According to DFT (r2SCAN), Cu4RuTa (No. 216) has a ΔEf of -0.03 eV/atom.